First-principles data

single Al adatom at a triangular-microfacet step edge (B step) on the (111) face of Pd by PBEsol (remark: the adatom is metastable, as it's lower once it enters or rearranges the surface; the program warned about an electronic state) -> nearest-neighbor Pd distance at the step foot 2.37 Å, net Bader charge at the bottom of the step 1.50 e, magnitude of the Hirshfeld spin moment at the step's foot 0.00 μB